Calculated properties

Task: estimate the ωB97M-V//ωB97X-D3(BJ) result for the gas-phase ion-pair formation e⁻ + MoEtCl → MoEt⁺ (rearranged) + Cl⁻ + e⁻ (remark: not checked against measurements).
Answer: thermochemical reaction threshold ΔE(0 K) 7.40 eV

Task: estimate the ωB97X-D3(BJ) result for the vapor-phase conversion of MoCl₄ to Mo(CH₃N(CH₃)NH)Cl₃ by protonolysis with (CH₃)₂NNH₂ (byproduct HCl).
Answer: distance between the newly bonded Mo and N atoms in the first product 1.91 Å, Mayer bond order of the first product's new molybdenum–nitrogen bond 1.40, Hirshfeld stockholder charge on the first product's molybdenum atom 0.59 e, r_H–Cl (new bond in product 2) 1.28 Å and Mayer bond order (MBO) of the newly formed H–Cl bond in the second product 0.99

Task: estimate the r2SCAN + spin-orbit coupling + Boltzmann transport with a constant mean free path result for MgPt5As in P4/mmm (r2SCAN structure) (remark: the same calculation in r2SCAN missed its lab check).
Answer: apparent carrier concentration from the magnitude of the mean Hall coefficient at 295 K 1.28 ×10²² cm⁻³ and μH(295 K) per nm of mean free path 2.74 cm²/Vs

Task: estimate the r²SCAN result for La2TeI2 in R-3m (r2SCAN structure) (remark: without dispersion, so weakly bound layers or chains may lie too far apart).
Answer: average Fermi velocity 4.66 ×10⁵ m/s

Task: estimate the optB88-vdW//r2SCAN+rVV10 result for the reaction [C5H7O2]* + Ru(EtCp)(NC4H4) → EtCp* + [C5H7O2]Ru(NC4H4) (Ru(EtCp)(NC4H4) = (ethylcyclopentadienyl)(pyrrolyl)ruthenium) at a full inhibitor layer of acetylacetone (enol) (bound by Hacac + NH2* → C5H7O2* + NH3; 3.4 per nm²), less one molecule per cell, on amorphous Si₃N₄ surface with 4.3 NH₂ nm⁻² and 4.3 NH nm⁻² (surface cell area 1.16 nm²) (remark: not checked against measurements; from a constrained structure, not a true saddle; its edge-sharing tetrahedra may be unusually reactive; one patch of a glass that a learned potential made; the slab has a lower form).
Answer: transition-state energy referenced to the reactants at infinite separation 5.14 eV and transition-state energy relative to the adsorbed state 6.22 eV

Task: estimate the r2SCAN+rVV10 result for pseudomorphic molybdenum on a bare TiN (100) surface (θ = 2 ML).
Answer: WF 4.08 eV, shortest distance between the first layer and substrate N atoms 2.11 Å, net Bader charge per atom of the first layer 0.08 e, unsigned Hirshfeld spin moment per atom in the outermost layer 0.00 μ_B and Ed − EF of the surface layer 0.08 eV

Q: What does r2SCAN+rVV10 give for Al,Nb-codoped polar orthorhombic HfO₂ (Pca2₁) with 12.5% Al and 12.5% Nb on the cation sites (cell and ions relaxed to zero stress, single Hf₂₄Al₄Nb₄O₆₄ SQS cell)?
A: The mean static dielectric constant at fixed strain is 24.5, the static relative permittivity εr along the long axis a at constant strain is 18.8, the ε22^S (static) is 27.2 and the static dielectric constant along the polar c axis at fixed strain is 27.7.

Task: estimate the r2SCAN+rVV10 result for wurtzite Al₀.₆₇Sc₀.₃₃N carrying Mg on the cation sublattice at 4.17% site occupancy and O on the anion sublattice at 4.17% site occupancy (cell and ions relaxed to zero stress, single Al₃₀Sc₁₆Mg₂N₄₆O₂ SQS cell).
Answer: volumetric mass density 3.376 g/cm³, effective polar phonon frequency normal to the c axis 611 1/cm and effective frequency of polar phonons polarized along c 464 1/cm

Task: estimate the HSE result for the vacancy–vacancy complex (VSi–VGe) in zincblende SiGe in F4̄3m, cubic (an ordered alloy, charge -2, spin 1, about Cs symmetry, nucleus: Si with 4 Ge at 2.40 to 2.42 Å, 2.42 Å from the atom with the most spin, mean of 2 alike) (remark: the isotropic part lacks core polarization).
Answer: smallest-magnitude principal value of the ²⁹Si hyperfine tensor -7.82 MHz, ²⁹Si principal hyperfine coupling constant (intermediate in magnitude) -8.82 MHz and largest-magnitude principal value of the ²⁹Si hyperfine tensor -16.2 MHz

Task: estimate the r2SCAN+rVV10 result for the reaction In(CH3)3(g) → In(CH3)2* + CH3* (dissociative adsorption; In(CH3)2 goes to the As atom and CH3 to the Ga atom) at the two atoms of one dimer (bare Ga and bare As) on adsorbate-free GaAs(001) with the c(4×4)α structure (middle dimer in its block, cell area 1.28 nm²) (remark: not checked against measurements).
Answer: ΔE_rxn from the separated reactants to the product -1.88 eV

Q: What does LAK on r2SCAN geometries give for a Zn atom (neighbours O at 1.91, 1.91, 1.93 and 2.09 Å; nearest metal Zn at 2.87 Å; 2.53 Å from the defect) at interstitial H (charge 0; as H on metal; nearest metals Zn at 1.8 Å, In at 2.4 Å, Zn at 2.5 Å, In at 2.9 Å and Ga at 3.2 Å) in reduced-density amorphous InGaZnO₄ (ρ = 5.53 g cm⁻³) (remark: a learned potential made the glass; the isotropic part lacks core polarization; this form is never the stable one in HSE06)?
A: The isotropic HFCC of ⁶⁷Zn is -8.9 MHz, the smallest-magnitude ⁶⁷Zn A-tensor principal component is -8.3 MHz, the intermediate-magnitude principal component of the zinc-67 hyperfine interaction is -9.0 MHz and the ⁶⁷Zn hyperfine principal value (largest in magnitude) is -9.4 MHz.

Q: What does ωB97M-V/SMD//B3LYP-D4 give for the second saddle point along the reaction path for Ge–O bond rupture by HCl in water-solvated GeCl(OH)₂-OGeH₃ (cluster model for GeO₂) (3 further explicit waters, etchant at 1 mol/L, its parts already together, associative path; at this point: H transfer)?
A: The Wiberg bond order between the central Ge and the leaving O is 0.54, the IAO atomic charge at the Ge centre is 1.46 e and the q_IAO(leaving O) is -0.84 e.

Q: What does r²SCAN give for V_Ni-mediated Au_Ni diffusion in MnP-type NiSi in Pnma, orthorhombic (path: the lowest for long-range travel along one line) (remark: not checked against measurements)?
A: The activation energy for migration is 2.59 eV.

Task: estimate the r2SCAN+rVV10 result for a free-standing Hf₀.₅Zr₀.₅O₂ slab (parent phase: monoclinic P21/c, orientation: (110), cation layers: 7) (alternating Hf and Zr planes, bare surfaces) (remark: not checked against measurements).
Answer: mean bond length of oxygen with 2 cation neighbours on the face of higher vacuum level E_vac 2.01 Å, mean net atomic charge from Bader analysis for oxygen bonded to 2 cations at the surface with the higher vacuum energy level -1.25 e, mean bond length of oxygen with 3 cation neighbours on the face of higher vacuum level E_vac 2.17 Å and mean net atomic charge from Bader analysis for oxygen bonded to 3 cations at the surface with the higher vacuum energy level -1.34 e

Q: What does rev-vdW-DF2 give for NbSi₂(101̄1) surface in P6₄22, hexagonal (outer planes as cut: Nb/NbSi/Si/Si at depths of 0.0/0.6/1.1/1.7 Å) (remark: not checked against measurements)?
A: The surface formation energy (at mid-range chemical potentials) is 2.97 J/m^2, the surface formation energy (Si-poor limit) is 2.89 J/m^2 and the surface formation energy (Si-rich limit) is 3.04 J/m^2.

Task: estimate the rev-vdW-DF2//r2SCAN+rVV10 result for the reaction BH2* → BH* + H* (decomposition of an adsorbed fragment; the group's H moves to a surface Si atom that is three or more bonds from its site, and its B atom bonds to a surface Si atom that is bonded to its site) at the two atoms of one dimer (Si-BH2 and Si-H) on otherwise clean Si(001)-2×1 with one C atom replacing the atom at the nearest equivalent top site not bonded to the site (2.36 nm² supercell) (remark: r2SCAN+rVV10 missed its lab check on barriers; the reference surface relaxed to a lower form; the surface rearranged as it relaxed).
Answer: activation barrier 1.13 eV and Ea,rev 0.68 eV

Task: estimate the r2SCAN+rVV10 result for wurtzite-phase Al₀.₇₅Sc₀.₂₅N in which arsenic occupies 8.33% of the anion positions (cell and ions relaxed to zero stress, single Al₃₆Sc₁₂N₄₄As₄ SQS cell).
Answer: volume per cation site 23.81 Å^3, ratio of lattice constants c/a 1.531 and average internal structural parameter u 0.3960

Q: What does HSE06 ΔSCF on r2SCAN+rVV10 geometries give for a surface O atom (bonded to 2 Al; accepting an H bond from N; 1.9 Å below the adsorbate-free surface's top heavy atom) beside reacted Ta(NMe2)5 (turned into C10H31N5Ta (with H from the slab, on O)) on a-Al₂O₃ with OH coverage of 7.2 nm⁻² (adsorbate coverage of 0.45 per nm²) (remark: its lab check passed, but had no case like this; one small patch, and a learned potential made the glass; the surface is metastable, as it has a lower form; other products may be lower)?
A: The binding energy Eb of the oxygen 1s level with respect to the vacuum level of the surface without adsorbates (calibrated to one measured line) is 534.69 eV and the O 1s BE shift from the substrate signal is -1.30 eV.

Task: estimate the HSE result for an added C atom (bonded to 1 H at 1.15 Å, 1 O at 1.22 Å and 1 Zn at 2.02 Å; 2.3 Å into the amorphous InGaZn4O7 from the interface) at C on O's site with added H (charge +3; 1.8 Å into the amorphous InGaZn4O7 from the interface) in a stack of Al₂O₃ on InGaZn₄O₇ (both amorphous) (remark: one small model of the interface; includes a wider rearrangement of the stack; a lower structure may be missing).
Answer: C IAO charge (ground state) -0.17 e

Q: What does PBE0-D3(BJ)//ωB97X-D3(BJ) give for gaseous ZrMeF3 (name: trifluoro(methyl)zirconium) (remark: not checked against measurements)?
A: The vertical ionisation energy (VIE) is 10.64 eV, the adiabatic ionisation energy is 9.67 eV, the adiabatic electron affinity Eea is 0.34 eV and the E(neutral) − E(anion) at the anion's equilibrium geometry is 1.43 eV.

Q: What does HSE06-D3//r2SCAN+rVV10 give for SiCl₄ adsorbed on the fluorinated wurtzite ZnO(101̄0) surface with a surface F density of 11.9 nm⁻² (coverage 0.75 per nm², reacted: split into SiCl3 (on O) and Cl (on Zn), 1 Si-Cl bond opened) (remark: not checked against measurements; the surface is metastable, as it has a lower form; other products may be lower)?
A: The energy change on reactive adsorption of the gas-phase molecule (negative if exothermic) is -1.48 eV.

Q: What does HISS give for an O vacancy with added H and F near the interface of amorphous Al2O3 on amorphous In3GaZn2O8 (0.4 Å into the amorphous Al2O3 from interface 1) (remark: one site in one model; a lower structure may be missing; not checked against measurements)?
A: The binding energy (positive if bound) relative to a free H atom and a free F atom (charge +2 before and after) is 7.61 eV, the binding energy (positive if bound) relative to a free H atom and a free F atom (Fermi level at the VBM of amorphous In3GaZn2O8) is 7.61 eV, the binding energy (positive if bound) relative to a free H atom and a free F atom (Fermi level at mid-gap of amorphous In3GaZn2O8) is 7.61 eV and the binding energy (positive if bound) relative to a free H atom and a free F atom (Fermi level at the CBM of amorphous In3GaZn2O8) is 7.61 eV.

Task: estimate the r2SCAN+rVV10//rev-vdW-DF2 result for SiF₂CH₃(ads) → CH₃(ads) + SiF₂(ads) on TaSi₂(101̄2) with Si termination (remark: not checked against measurements).
Answer: reaction energy at infinite separation of the adsorbed species 0.12 eV

Task: estimate the r2SCAN+rVV10 result for one antimony atom on an unsupported 1H-WSe₂ monolayer with two neighbouring columns of selenium removed (remark: this method missed its lab check).
Answer: E_ads at the most favorable site, referenced to the isolated atom, positive for binding 3.23 eV, transition-state energy for penetration relative to the free atom -1.62 eV, energy relative to bulk Sb at its deepest site -0.44 eV, formation energy of the pass-through transition state, referenced to bulk Sb 1.17 eV, most favourable site energy, adatom on the perfect sheet taken as zero -2.98 eV and energy of the penetration transition state referenced to the adatom on the pristine sheet -1.37 eV